First-principles data

With RPBE, we obtain for NO adsorbed on θ-TaN(0001) terminated by a complete layer of NH at the sites of the next N (coverage 1.12 × 10¹⁴ cm⁻², molecular state) (remark: an idealized termination; a bond of the surface opens) a min d(N–N) (adsorbate–substrate) of 1.35 angstrom.